DFT results

Crystal	Symmetry	Case	Theory	Remark	Result
interstitial N at the (10 -6 -4 1)/(8 -6 -2 -9) asymmetric grain boundary (70°) of hcp Ru	-	rank 42 among 130 sites, lowest MLIP energy first, solute density 0.99 nm⁻²	PBEsol + Landauer transport	the same calculation in r2SCAN missed its lab check on pure metals' clean boundaries	change in specific resistance relative to the clean grain boundary 0.072 fΩ m²; resistance-area product 0.835 fΩ m²; average electron reflection coefficient, incident from the (10 -6 -4 1) grain 53.9 %; average electron reflection coefficient, incident from the (8 -6 -2 -9) grain 59.5 %; conductance per area from the Landauer formula 0.6796 ×10¹⁵ S/m²
In-Ga-Zn oxide (amorphous, 2:1:2 metal atomic ratio)	-	O atom (bonded to 2 In and 2 Zn; 3.20 Å from the defect) at an O vacancy holding two H (charge 0; as two H on metals; the missing O was bonded to 2 In and 2 Zn; nearest metals In at 2.2 Å, In at 2.2 Å, Zn at 2.6 Å, Zn at 3.1 Å and In at 3.7 Å)	HSE06 on r²SCAN geometries	such values missed their lab check; a learned potential made the glass	¹⁷O quadrupole coupling C_Q (eQV_zz/h) 2.26 MHz
H transfer from adsorbed H2O to adsorbed acac, giving Hacac* + OH*, on Ni(111)	-	Hacac: acetylacetone (enol), acac: acetylacetonate	r²SCAN+rVV10//rev-vdW-DF2	not checked against measurements	reaction energy with each species adsorbed separately -0.03 eV
SiH3Cl* dissociation to SiH3* + Cl* over Si-precovered, Si-terminated tetragonal MoSi2(112) (16.9 adatoms/nm²)	-	lateral cell area: 1.24 nm²	optB88-vdW//rev-vdW-DF2	the same calculation in rev-vdW-DF2 missed its lab check on clean surfaces' barriers; the layer has a lower arrangement that the search missed; the surface itself rearranges; counts from the reactant's rearranged layer; it binds differently on the clean surface	difference in gas-referenced transition-state energy between the covered and clean surfaces (covered − clean) 0.23 eV
pristine (0001) facet of α-phase Al2O3	-	Si atom (bonded to 3 H and N; one of 2 alike) of intact adsorbed trisilylamine, 0.73 nm⁻² coverage	r²SCAN+rVV10	at best metastable, as a reacted form is lower	shortest Si–H bond length 1.48 Å; max. Si-H bond distance 1.49 Å; internuclear distance of the silicon-nitrogen bond 1.77 Å; z − z(top heavy atom of the adsorbate-free surface) 3.1 Å
gas-phase dissociative electron attachment e⁻ + Cu(NMe2) → Cu⁻ + NMe2	-	-	B2GP-PLYP-D3(BJ)//ωB97X-D3(BJ)	not checked against measurements	thermodynamic threshold (T = 0 K) 0.86 eV
OH-terminated amorphous SiO2 (4.1 OH nm⁻²)	-	reaction [C2H3O2]* + Hf(OtBu)4 → OtBu* + [C2H3O2]Hf(OtBu)3 (Hf(OtBu)4 = tetrakis(tert-butoxo)hafnium) at a full inhibitor layer of acetic acid (bound by AcOH + OH* → C2H3O2* + H2O; 3.4 per nm²), in-plane cell area 1.45 nm², pressure of the gas 10 Pa	transition-state theory on ωB97M-V//r²SCAN+rVV10	not checked against measurements; an unconfirmed saddle; one patch of a glass that a learned potential made; the slab has a lower form; with estimated vibrations	decadic logarithm of the rate coefficient in s⁻¹ for reaction out of the adsorbed state at 250 °C 3.1
*CH3N(CH3)CH2C(CH3)(O)O + *O → *CH3N(CH2)CH2C(CH3)(O)O + *OH on Cu(111)	-	-	harmonic transition-state theory on r²SCAN+rVV10//rev-vdW-DF2	the same calculation in rev-vdW-DF2 missed its lab check on barriers	log₁₀(k1/s⁻¹), forward step, per site with θ = 1 for each adsorbed reactant, T = 200 °C 3.1; log₁₀(k1/s⁻¹), forward step, per site with θ = 1 for each adsorbed reactant, T = 300 °C 5.0; log₁₀(k1/s⁻¹), forward step, per site with θ = 1 for each adsorbed reactant, T = 400 °C 6.4; log10(k_rev/s⁻¹) at 300 °C, per site at unit coverages 4.5
In-Ga-Zn oxide (amorphous, 2:1:1 metal atomic ratio)	-	13 O atoms (those within 4 Å of the defect) at an O vacancy holding one H (charge +1; as H on metal; the missing O was bonded to 2 In and 2 Zn; nearest metals Zn at 1.8 Å, Zn at 2.0 Å, In at 2.3 Å, In at 2.6 Å and Ga at 3.4 Å)	r²SCAN	not checked against measurements; a learned potential made the glass; without the cell's charged background, about 0.2 eV higher per unit of positive charge	average initial-state O 1s core-level binding energy shift relative to the same atoms in the defect-free structure 0.16 eV
MgCl2(10-14)	-	reaction Mg* + NMe3(g) → Mg(NMe3)* at a top Mg atom (originally bonded to 5 Cl), 1.56 nm² cell	ωB97M-V//r²SCAN+rVV10	not checked against measurements	reaction energy of the ligand's uptake -1.21 eV
shorted metal-ferroelectric-metal structure of Pca2_1 Hf0.5Zr0.5O2(001) with Mo(110) as top and bottom electrodes	-	8 cation planes thick, ordered alloy, bcc Mo strained to fit the film, abrupt single-domain model, polarization counted from cubic fluorite, with 1 O added for each outermost cation at its top interface, polarized toward the top interface	PBEsol on r²SCAN+rVV10 geometries	not checked against measurements; includes any change in the interface's reconstruction	relative formation energy ΔEf (stoichiometric interface as zero, O2 reservoir at 0 K, uncorrected) -4.02 eV per O added
TiN(111) slab capped by a complete O plane in place of the next N plane, with one O–H bond per three capping O atoms	-	surface Ti atom (bonded to 3 O, and to 2 F of the adsorbate; 1.0 Å above the adsorbate-free surface's top heavy atom) beside reacted F2 (split into 2 × F (on Ti)), 1.08 nm⁻² coverage	r²SCAN ΔSCF on r²SCAN+rVV10 geometries	its lab check passed, but had no case like this; an idealized termination; its calibration, in a metal, may not carry over; other products may be lower	BE(Ti 2p3/2) relative to the Fermi edge with single-line experimental calibration 456.49 eV
gas-phase ion-pair formation e⁻ + SiMe(OEt) → Si(OEt)⁺ + CH3⁻ + e⁻	-	-	PBE0-D3(BJ)//ωB97X-D3(BJ)	not checked against measurements	thermodynamic threshold (T = 0 K) 9.35 eV
gas-phase dissociation InMe(OSiH3) → InMe + SiH3O	-	-	r²SCAN-D4//ωB97X-D3(BJ)	not checked against measurements	ΔE_diss(0 K) 2.81 eV
incoming Cl atom adsorbed on Mo(110) with 7.1 Cl per nm² already on the surface	-	lateral cell area: 1.12 nm²	rev-vdW-DF2	the layer rearranges into a higher form than its reference, and a lower one may exist	sum of net atomic Bader charges over the adsorbate -0.57 e; work function shift upon adsorption -0.04 eV; highest adsorbate normal-mode frequency (harmonic approximation) 248 cm-1
the gas-phase protolysis BBr3 + HI → BBr2I + HBr	-	-	PW6B95-D3(BJ)//ωB97X-D3(BJ)	-	298 K reaction enthalpy 14.9 kJ mol⁻¹
single Al vacancy at the Al-terminated C2/m-CuAl(11-1) surface	-	outermost atoms shifted to the lowest minimum found at (1×1) periodicity, cell choice β = 125°	GGA-PBEsol	not checked against measurements; its lowest form is Al vacancy plus Al on Cu's site plus Cu on Al's site; another, rearranged cut of this plane is lower; this form of the face wouldn't be stable in equilibrium	effective formation energy at 300 °C relative to the stoichiometric bulk crystal 0.34 eV
a-InZnO (In:Zn = 1:3)	-	Zn atom (bonded to 4 O at 1.98 to 2.05 Å), non-defective cell, melt-quench realization 2	LAK on r²SCAN geometries	such values missed their lab check; a learned potential made the glass	electric quadrupole interaction constant C_Q(⁶⁷Zn) -14.1 MHz
underdense amorphous InGaZnO4 of density 5.53 g/cm³	-	Ga atom (bonded to 4 O; 3.50 Å from the defect) at an O vacancy holding one H (charge +1; as H on metal; the missing O was bonded to 1 In, 1 Ga and 1 Zn; nearest metals Ga at 1.7 Å, Zn at 2.0 Å, In at 2.3 Å, Ga at 2.8 Å and Ga at 3.3 Å)	HSE06 on r²SCAN geometries	such values missed their lab check; a learned potential made the glass; includes a lasting rearrangement of the glass	⁷¹Ga quadrupolar coupling constant C_Q -15.7 MHz
gas-phase ion-pair formation e⁻ + dmae → (CH3)2NCH2CHO⁺ + H⁻ + e⁻	-	parent molecule: 2-dimethylaminoethoxyl radical	r²SCAN-D4//ωB97X-D3(BJ)	not checked against measurements	thermodynamic threshold (T = 0 K) 7.96 eV
silicon (Si)	-	complex formed by a vacancy and hydrogen at an interstitial site, -1 charge state, spin-1, near-C_3v symmetry	r²SCAN on HSE06 geometries	such values missed their lab check; the ground state is unsure; not corrected for spin contamination	spin-spin contribution to the zero-field splitting D 585 MHz; magnitude of the transverse zero-field splitting from dipolar spin-spin coupling alone 0.00 MHz
copper dialuminide (CuAl2)	I4/mcm, No. 140	Br bound to the Al vacancy, Br coordinated by 6 Al and 4 Cu, vacancy formation energy included, Br referenced to Br2 gas and removed Al to elemental Al	PBEsol on rescaled r²SCAN geometries	not checked against measurements	solution energy without ZPE correction 1.68 eV; E_sol incl. r2SCAN ZPE 1.70 eV
ferroelectric lithium niobate	R3c, No. 161	lanthanum dopant on a lithium site	DD-RSH-CAM	the carriers may be the host's own; a charge may not be stable	free-to-bound emission linewidth at 300 K (electron capture in charge state +3) 0.84 eV
In-Ga-Zn oxide (amorphous, 5:1:3 metal atomic ratio)	-	In atom (bonded to 6 O; 3.36 Å from the defect) at an O vacancy (charge +2; the missing O was bonded to 3 In and 1 Ga; nearest metals In at 2.3 Å, In at 2.3 Å, Ga at 2.5 Å, In at 2.6 Å and In at 3.4 Å)	LAK on r²SCAN geometries	such values missed their lab check, which had only other elements; a learned potential made the glass	C_Q(¹¹⁵In) 248 MHz
a single Ni adatom at an A step (with a square microfacet) of Co(0001)	-	-	r²SCAN+rVV10	this method missed its lab check on metal adatoms	adatom adsorption energy at the lower step edge, referenced to the isolated atom (negative if bound) -4.583 eV
*Co(CH2CHCH2)(CO)2 → *Co(CH2CHCH2)(CO) + *CO on the Si-terminated (111) facet of CoSi2	-	-	rev-vdW-DF2	this method missed its lab check; no saddle, as the path falls straight to the products	energy barrier of the proposed pathway from the adsorbed reactant 0.20 eV
Si4O5N2/Si(001)	-	N atom (bonded to 1 H at 1.03 Å and 3 Si at 1.80 to 1.83 Å; bonded to the added H; 1.9 Å into the amorphous Si4O5N2 from the interface) at interstitial H (charge +1; 1.7 Å into the amorphous Si4O5N2 from the interface) in a stack	PBEsol ΔSCF on HSE06 geometries	atoms' shifts narrowly missed their lab check; one small model of the interface	N 1s core-level shift with respect to the mean binding energy in the interior of a-Si4O5N2 without the defect 1.90 eV; initial-state N 1s CLS vs. the mean line of the defect-free a-Si4O5N2 interior 1.95 eV; final-state term in ΔEB(N 1s), taking the interior mean of the defect-free amorphous Si4O5N2 as zero -0.05 eV
formation of the PH3⁺ fragment ion via e⁻ + Ir(PH3) → Ir + PH3⁺ + 2e⁻ in the gas phase	-	-	B2GP-PLYP-D3(BJ)//ωB97X-D3(BJ)	not checked against measurements; includes a large, rough spin-orbit shift	thermodynamic threshold (T = 0 K) 12.01 eV
tetragonal perovskite lead titanate	-	tungsten dopant on a lead site	DD-RSH-CAM	this charge state isn't settled	W–O nearest-neighbour bond length for charge +4 1.92 Å; magnitude of the W displacement from its lattice site for defect charge +4 0.49 Å; W–O nearest-neighbour bond length for charge +3 2.04 Å; magnitude of the W displacement from its lattice site for defect charge +3 0.24 Å; W–O nearest-neighbour bond length for charge +2 1.96 Å; magnitude of the W displacement from its lattice site for defect charge +2 0.54 Å
In-Ga-Zn oxide (amorphous, 3:1:2 metal atomic ratio)	-	O atom (bonded to 1 In, 1 Ga and 2 Zn; 3.19 Å from the defect) at an O vacancy holding one H (charge +1; as H on metal; the missing O was bonded to 1 In, 1 Ga and 2 Zn; nearest metals Zn at 2.0 Å, Zn at 2.0 Å, In at 2.5 Å, Ga at 2.9 Å and Ga at 3.2 Å)	r²SCAN	such values missed their lab check; a learned potential made the glass	¹⁷O quadrupole coupling C_Q (eQV_zz/h) -2.74 MHz; asymmetry ηQ of the quadrupole coupling tensor 0.28
splitting of the silicon model compound Si(OH)3-SiH3 at the Si-Si bond by the F⁻ anion in water	-	plus 6 explicit H2O, etchant conc. 1 M, proceeding associatively	ωB97M-V/SMD//B3LYP-D4	this method missed its lab check	Δ‡G at 25 °C (greatest increase from the reactants or any preceding local minimum) 39.4 kJ mol⁻¹; base-10 logarithm of the per-bond Eyring rate in s⁻¹ at 25 °C and an etchant concentration of 1 mol L⁻¹ 5.9; decimal logarithm of the second-order Eyring rate coefficient per bond in dm³ mol⁻¹ s⁻¹ at 25 °C and infinite dilution 5.9
nonpolar o-phase (Pbcn) HfO2 (111) film with 5 layers of metal ions and vacuum on both sides	-	reference cell for hkl: 4.9 × 5.7 × 5.2 Å, O → NH substitutions per face: 2 per 48 Å²	r²SCAN+rVV10	not checked against measurements; it may have no barrier to the lower form; sensitive to the arrangement of H; only metastable	average cation–NH2 bond length for NH2 coordinated to 2 cations on the lower-vacuum-level face 2.30 Å; average net Bader charge of NH2 with 2 cation neighbors at the lower-vacuum-level surface -0.64 e; ⟨dM–O⟩ for μ_2-O at the lower-E_vac surface 2.00 Å; average Bader charge of O bonded to 2 cations at the surface with the lower vacuum level -1.28 e; ⟨dM–O⟩ for μ_3-O at the lower-E_vac surface 2.12 Å; average Bader charge of O bonded to 3 cations at the surface with the lower vacuum level -1.32 e